## CuAg2C3N3Se3 [#8]
BLYP+U+D3(BJ) results
direction-averaged hole mass m_h (harmonic mean): 0.531 m0

## NaNCO [R3m], at 2.5 GPa
r²SCAN results
direction-averaged hole mass m_h (harmonic mean): 2.112 m0